Computed values

Cl$_2$F$_4$SrZn$_2$ (Cm) was studied in r2SCAN+D4 (remark: doubtful: the cell and its end members may not have kept one structure), where its enthalpy of mixing ΔH$_{mix}$ from the C2/m end members SrZn$_2$F$_6$ and SrZn$_2$Cl$_6$ equals 19.27 meV per atom. Within SevenNet-0+D3(BJ) (machine-learned potential), Cl$_4$F$_2$SrZn$_2$ (C2/m) (remark: doubtful: the cell and its end members may not have kept one structure) is found to have an enthalpy of mixing ΔH$_{mix}$ from the C2/m end members SrZn$_2$F$_6$ and SrZn$_2$Cl$_6$ of 40.87 meV per atom.